First-principles data

Q: What does DFT (r2SCAN) give for Fr3Ru2O8 [R-3m, No. 166]?
A: The Ru magnetic moment is 0.59 μB.

Task: estimate the DFT (r2SCAN) result for FeCo7 [R-3m, No. 166].
Answer: Fe magnetic moment 2.95 μB

Q: What does DFT (r2SCAN) give for Fe2Pt3Cu2 [Cmmm, No. 65]?
A: The Fe magnetic moment is 3.28 μB and the Cu magnetic moment is 0.05 μB.

Task: estimate the r2SCAN+rVV10 result for CaLa2N [P-3m1, No. 164].
Answer: Ca magnetic moment 0.09 μB and La magnetic moment 0.08 μB

Q: What does r2SCAN+U give for CrV6Sb3O24 [R3, No. 146]?
A: The Cr magnetic moment is 2.33 μB.

Q: What does DFT (r2SCAN) give for Ag2PuO4 [P2/m, No. 10]?
A: The Pu magnetic moment is 1.67 μB.

Q: What does r2SCAN+U give for AgNi2IrO6 [R3, No. 146]?
A: The Ag magnetic moment is 0.05 μB and the Ir magnetic moment is -0.68 μB.

Task: estimate the DFT (r2SCAN) result for V5W4Pd [P4/mmm].
Answer: Pd magnetic moment 0.12 μB